Crystal  Case  Method  Remark  ν̃_harm [cm⁻¹]
(101) surface of α-cristobalite SiO₂ with 4.9 Q³ silanols/nm²  band of the Si-O stretch of O bonded to La and Si (one mode per cell) at the reacting site after the step La-O-H* + HfCl4 → La-O-HfCl3* + HCl (earlier: LaCp3 binds at O-H and loses Cp as CpH, then H2O replaces the grafted group's Cp with OH, releasing CpH (twice)), 1.6 nm² supercell  rev-vdW-DF2  such values missed their lab check in r2SCAN+rVV10; the product may have lower forms  979